crystal	symmetry	system	functional	remark	result
reaction Rh(cyclo[CH2CH2CHCHCH2CHCHCH])(Cp)* → Rh(Cp)* + cyclo[CH2CH2CHCHCH2CHCHCH]* on Rh(100)	-	-	harmonic transition-state theory on RPBE//rev-vdW-DF2	close to its periodic image, so may depend on the cell's size; DFT didn't follow the whole path; an earlier saddle may be higher	log10(k$_{rev}$/s⁻¹) at 300 °C, per site at unit coverages -4.6
amorphous Al2O3 with 7.2 OH per nm²	-	C atom (bonded to O and 2 C; one of 2 alike) of intact adsorbed 2,2,6,6-tetramethyl-3,5-heptanedione (enol), coverage 0.45 per nm²	PBEsol ΔSCF on r2SCAN+rVV10 geometries	its lab check passed, but had no case like this; one small patch, and a learned potential made the glass; the surface is metastable, as it has a lower form; less sure, as electrons probably drifted into a level that the hole pulls down	BE(C 1s) relative to E$_{vac}$ of the surface prior to adsorption (single-line experimental calibration) 292.54 eV
AlN(0001), with three F for every four top Al atoms	-	C atom (bonded to 3 H and C; C-C 1.47 Å) of intact adsorbed acetylacetone (enol), coverage 1.00 per nm²	r2SCAN+rVV10	the slab has an unscreened polarization field; a bond of the surface opens	shortest C-H bond distance 1.09 angstrom; distance from C to its farthest bonded H neighbor 1.10 angstrom; height along the surface normal, measured from the adsorbate-free slab's topmost heavy atom 1.8 angstrom
rutile TiO$_2$	-	vanadium substituting for Ti, charge -1, spin 1, about D2h symmetry, nucleus: V with 6 O at 2.00 to 2.01 Å, part of the defect and with the most spin	DD-PBE0 on HSE06 geometries	transition-metal guests' couplings missed their lab check; the orbital term is left out, and may be large	isotropic ⁵¹V hyperfine coupling constant -112 MHz; axial anisotropy (A$_∥$ − A$_{iso}$)/2 of the ⁵¹V hyperfine tensor 29.4 MHz
amorphous indium gallium zinc oxide with an atomic ratio of In:Ga:Zn = 1:3:6	-	O atom (bonded to 2 Ga and 1 Zn at 1.83 to 1.93 Å), defect-free, quenched sample 5	DFT-r2SCAN	such values missed their lab check; a learned potential made the glass	nuclear quadrupole coupling constant C_Q of ¹⁷O 4.74 MHz; electric-field-gradient (EFG) asymmetry η 0.62
HfZrO$_4$	Pc	Sc substituting for Hf neighboring Y substituting for Hf (Sc$_{\mathrm{Hf}}$–Y$_{\mathrm{Hf}}$), polar orthorhombic phase, Hf and Zr in alternate (001) planes, charge -1, spin 1/2, about C1 symmetry, nucleus: Sc with 7 O at 2.05 to 2.32 Å, part of the defect, 2.05 Å from the atom with the most spin	r2SCAN on HSE06 geometries	transition-metal guests' couplings missed their lab check; this charge is never the stable one	isotropic component of the ⁴⁵Sc hyperfine interaction -20.2 MHz; axial anisotropic part b of the scandium-45 hyperfine tensor (A∥ = a + 2b) 0.49 MHz
monoclinic HfO$_2$	-	W substituting for Hf neighboring an O-site vacancy (W$_{\mathrm{Hf}}$–V$_{\mathrm{O}}$), on the O site with 3 Hf neighbours at a mean 2.08 Å, net spin 2 μB at charge +2 and 1 μB at charge +1, in a metastable form at charge +2 and +1	HISS	the host also self-traps holes; such values missed their lab check	vertical emission energy for radiative hole capture at charge state +1 3.02 eV; vertical valence-band-to-defect transition energy, initial charge +2 5.15 eV
interstitial oxygen in amorphous indium gallium oxide (In:Ga = 3:1)	-	charge -2, as an oxide ion, with O bonded to Ga at 1.87 Å, Ga at 1.93 Å, In at 2.12 Å, In at 2.64 Å	DFT-r2SCAN	a learned potential made the glass	harmonic wavenumber of the highest localised defect vibration (host immobilised) 598 cm⁻¹; q$_{Bader}$ of that O -1.32 e
the aqueous cleavage of the Si-Ge bond of Si(GeH3)2(OH)-GeH3 (a cluster model of SiGe) by water (helped by H3PO4)	-	3 further explicit waters, etchant at 1 mol/L, direct path with no adduct	PBE0-D3(BJ)/SMD//B3LYP-D4	this method missed its lab check; the change with temperature is unreliable; ωB97M-V's barriers for Ge and SiGe are far above those from measured etch rates	log10 of the Eyring rate constant per bond (s⁻¹) at 80 °C and 1 M etchant -3.2; log10 of the Eyring rate constant per bond (s⁻¹) at 160 °C and 1 M etchant -2.4
amorphous In-Ga-Zn oxide (In:Ga:Zn = 10:1:1)	-	O atom (of those within 4 Å) whose 1s level changes most at an O vacancy holding one H (charge -1; with two electrons trapped on metals)	HSE06 ΔSCF on r2SCAN geometries	not checked against measurements; a learned potential made the glass; without the cell's charged background, about 0.2 eV higher per unit of positive charge; most sites may ionize in a larger cell; some sites aren't minima in HSE06; some sites include a lasting rearrangement of the glass; most sites are probably less stable than at charge +1	mean O 1s binding-energy shift of the 3 sites coordinated by 3 In and 1 Zn, referenced to the mean for O in the defect-free film -0.14 eV; mean O 1s core-level binding-energy shift over the 3 sites bonded to 4 In (relative to the O mean in the defect-free film) -0.28 eV
bixbyite In$_2$O$_3$	-	Re substituting for In (Re$_{\mathrm{In}}$), on the In site with 6 O neighbours at a mean 2.19 Å, net spin 1 μB at charge +3 and 2 μB at charge +2	DFT-HSE06	the host also self-traps holes; such barriers missed their lab check, and real ones can be far lower	Marcus barrier for hole capture in charge state +2 0.08 eV
the gas-phase dissociative ionization e⁻ + P(NH2)(NHtBu)2 → P(NH2)(NHtBu)⁺ + NHtBu + 2 e⁻	-	-	B2GP-PLYP-D3(BJ)//ωB97X-D3(BJ)	not checked against measurements	thermochemical onset at 0 K 8.68 eV